Compound; Symmetry; System; Method; Remark; Result
(2×1)-reconstructed Si(100) surface with each dimer atom capped by one H; -; "surface Si atom (bonded to H and 2 Si, and to Ge of the adsorbate; level with the adsorbate-free surface's top heavy atom) beside reacted GeCl4 (split into Cl3Ge (on Si) and Cl (on Si)), adsorbate coverage of 0.85 per nm²"; r²SCAN on r²SCAN+rVV10 geometries; other products may be lower; "Si Bader charge (ground state) 0.72 e; Bader charge on Si in the core-hole state, including the charge of the hole -0.46 e"
BHCl + Cl⁻ channel of DEA to gaseous BHCl2; -; -; B2GP-PLYP-D3(BJ)//ωB97X-D3(BJ); not checked against measurements; thermodynamic threshold (T = 0 K) 1.63 eV
IrI3⁺ formation from gas-phase IrI4 (e⁻ + IrI4 → IrI3⁺ + I + 2e⁻); -; -; r²SCAN-D4//ωB97X-D3(BJ); "not checked against measurements; includes a large, rough spin-orbit shift; a ground state's spin is unsure"; thermodynamic threshold (T = 0 K) 9.89 eV
SiC; F-43m, cubic; Ga on Si's site at the extrinsic stacking fault on (111), in the q = -1 charge state; r²SCAN; -; "Bader charge on Ga at the site closest to the fault plane 1.33 e; distance between gallium and its closest atom, for Ga on the site nearest the fault plane 1.998 Å; Bader charge of Ga far from the fault 1.31 e; shortest interatomic distance to Ga at a site far from the fault 1.995 Å"
amorphous indium gallium zinc oxide with an atomic ratio of In:Ga:Zn = 3:1:2; -; O atom (bonded to 2 In and 2 Zn at 1.94 to 2.63 Å), no defects, quench #4; HSE06 on r²SCAN geometries; "such values missed their lab check; a learned potential made the glass"; oxygen-17 quadrupolar coupling C_Q -2.76 MHz
the reaction H2* → 2 H* on Ru(0001) precovered with 3.9 C2H5 per nm²; -; 1.02 nm² cell; RPBE//rev-vdW-DF2; an adsorbed state may be short-lived; Ea from the adsorbed reactant 0.22 eV
gaseous GeS⁺; -; doublet, cation of: germanium monosulfide; ωB97X-D3(BJ); -; "Hirshfeld charge of the germanium atom 0.81 e; Hirshfeld charge of the sulfur atom 0.19 e; integrated spin density on the Ge atom (Hirshfeld partitioning) 0.11; integrated spin density on the S atom (Hirshfeld partitioning) 0.89"
amorphous SiO2 film surface with an areal OH density of 4.1/nm²; -; "reaction [C4H9O3P]H* + Ru(EtCp)(dmpd) → [C4H9O3P]Ru(EtCp)* + Hdmpd (Ru(EtCp)(dmpd) = (2,4-dimethylpentadienyl)(ethylcyclopentadienyl)ruthenium) at a full inhibitor layer of butylphosphonic acid (bound by BuPO3H2 + OH* → PC4H10O3* + H2O; 3.4 per nm²), less one molecule per cell,, cell footprint 1.45 nm², gas pressure set to 10 Pa"; transition-state theory on ωB97M-V//r²SCAN+rVV10; "not checked against measurements; from a constrained structure, not a true saddle; one patch of a glass that a learned potential made; the slab has a lower form; with estimated vibrations"; "Arrhenius activation energy of the reaction from the adsorbed state at 250 °C 1.03 eV; log10(k/s⁻¹) from the adsorbed state at 250 °C 3.4; decadic logarithm of the reverse reaction rate constant, k in s⁻¹, at 250 °C 1.3; log10 of the reaction probability per surface collision at 250 °C -6.3"
dissociative electron attachment to gas-phase CH2SiH3 forming CH2⁻ and SiH3; -; parent molecule: silylmethyl radical; r²SCAN-D4//ωB97X-D3(BJ); not checked against measurements; thermodynamic threshold (T = 0 K) 3.43 eV
WSi2; I4/mmm; Pt migration by the vacancy mechanism, on W's site, paired with a vacancy of W; r²SCAN; "not checked against measurements; an upper bound; activation energies built on it missed their lab check"; "activation energy for migration within the (001) plane 6.76 eV; Em (3D), upper bound 7.68 eV; highest transition-state energy among the impurity hops, referenced to the ground-state impurity–vacancy complex 3.05 eV"
Ni_4 cluster on uncovered β-Si3N4(0001); -; no reaction with the surface; HSE06+D3(BJ)//r²SCAN+rVV10; "the same calculation in r2SCAN+rVV10 missed its lab check; an atom lies within the surface; the program warned about an electronic state; the surface is metastable, as it has a lower form"; energy of the heaped or upright form less the flat-lying form 0.84 eV
chlorinated monoclinic HfO2(-111), with 9.2 Cl per nm²; -; reaction Hf(NMe2)* + Cl* + HNMe2(g) → Hf(NMe2)2* + HCl(g) at a top Hf atom (originally bonded to 4 O and 3 Cl), 1.31 nm² cell; rev-vdW-DF2//r²SCAN+rVV10; "not checked against measurements; includes the strain of a crowded layer; may include a rearrangement of the surface"; reaction energy for uptake of the ligand 0.80 eV
complexation equilibrium [Ni(H2O)6]²⁺ + C2H2O2S²⁻ ⇌ [Ni(C2H2O2S)(H2O)4] + 2 H2O in water; -; ligand, in any protonation state: thioglycolate; PBE0-D3(BJ)/SMD//B3LYP-D4 with 12 explicit outer waters; "the same calculation in ωB97M-V/SMD missed its lab check; the method's mean absolute error on like measurements is 2.2 log units"; log stability constant (log₁₀ K) at 25 °C 9.1
aqueous half-reaction [VF(H2O)5]²⁺ + e⁻ ⇌ [VF(H2O)5]⁺; -; -; PBE0-D3(BJ)/SMD//B3LYP-D4 with 12 explicit outer waters; the method's mean absolute error on like measurements is 0.19 V; E°_red (vs. SHE) -0.26 V
reaction of the OH⁻ anion with Si(OH)3–OSiH3 (model compound for SiO2) that cleaves the Si–O linkage in water; -; associative pathway, 2 additional explicit waters, etchant concentration 1 mol/L; B3LYP-D4/C-PCM; this method missed its lab check; ΔG at 25 °C from the lower to the upper of the two points defining the ωB97M-V barrier 63.8 kJ mol⁻¹
free pair of neutral aluminum and silicon atoms; -; lowest-lying state found, unrestricted orbitals; scalar-relativistic r²SCAN; -; "⟨S^2⟩ at 0.125 Å separation 3.75; ⟨S^2⟩ at 0.15 Å separation 0.75; ⟨S^2⟩ at 0.2 Å separation 0.75; ⟨S^2⟩ at 0.25 Å separation 0.75; ⟨S^2⟩ at 0.3 Å separation 0.75; ⟨S^2⟩ at 0.35 Å separation 1.35"
hydroxylated monoclinic ZrO2(-111), with 4.5 bridging OH per nm², after adsorbing 6.0 HCl per nm²; -; 1.33 nm² cell; r²SCAN+rVV10; a rebuilt layer, which a real surface needn't reach; "mean atoms-in-molecules (AIM) charge by Bader partitioning for added H with O coordination number 1 0.63 e; mean H-O bond length for added H bonded to 1 O 0.977 Å"
amorphous InGaZnO4 of low density (4.75 g/cm³); -; "Ga atom (bonded to 5 O; to 4 O without the defect; 2.87 Å from the defect) at interstitial H (charge -1; as a hydroxyl; nearest metals Zn at 2.3 Å, In at 2.6 Å, In at 2.7 Å, In at 2.8 Å and Ga at 2.9 Å)"; HSE06 on r²SCAN geometries; "such values missed their lab check; a learned potential made the glass; metals trap two of the electrons, and in HSE06 such forms are almost never as stable as charge +1; includes a lasting rearrangement of the glass"; quadrupole interaction constant C_Q of the ⁷¹Ga nucleus 16.7 MHz
tetragonal (P42/nmc) HfO2 with Tm on 12.5% of the cation sites and compensating vacancies on 3.12% of the O sites; -; stress-free, one quasi-random Hf28Tm4O62 cell; r²SCAN+rVV10; "not checked against measurements; the tetragonal cell is distorted, and is tetragonal only on average; the cell is held, and may deform if free; the atoms moved further after the cell was relaxed, which leaves some stress; nearer to cubic than to tetragonal"; direction-averaged optical permittivity 4.65
clean Al(111); -; "Hf atom (in Cl3Hf; bonded to 3 Cl, and to 3 Al of the surface) of the adsorbed product of the step HfCl4 → HfCl3* + Cl*, adsorbate coverage of 0.91 per nm²"; PBEsol ΔSCF on r²SCAN+rVV10 geometries; "not checked against measurements; the product may have lower forms; less sure for a transition metal in a compound"; shift in Hf 4f7/2 core ionisation energy (binding energy plus adsorbate-free surface work function) relative to hafnium attached to 4 Cl in HfCl4 gas -4.10 eV
gaseous SbCl2(NMe2)⁻; -; doublet, anion of: dichloro(dimethylamido)antimony; ωB97X-D3(BJ); -; energy of zero-point vibrations 2.274 eV
gas-phase dissociation AcOEt⁺ → CH3CHOC(O)CH3⁺ + H; -; parent molecule: ethyl acetate; ωB97M-V//ωB97X-D3(BJ); not checked against measurements; dissociation energy at 0 K 0.79 eV
wurtzite AlN with 12.5% Zn on the cation sublattice compensated by V_N on 4.17% of N sites; -; fully relaxed, single Al42Zn6N46 SQS; PBEsol; -; open-circuit longitudinal sound velocity along the c axis 9.75 km s⁻¹
gas-phase reaction WO2Cl2 + NH3 → WO2Cl(NH2) + HCl; -; -; r²SCAN-D4//PBE0-D3(BJ); not checked against measurements; enthalpy change of the reaction at 298 K 33.7 kJ mol⁻¹